Calculated properties

Formula; System; Functional; Remark; Energy relative to 0.875 rock-salt MgO + 0.125 wurtzite ZnO [meV per formula unit]
cell of 16 MgO formula units in the NaCl structure with 2 Zn substituting for Mg; one special quasirandom structure, stress-free; HSE06 on r2SCAN+rVV10 geometries; not checked against measurements; 30.6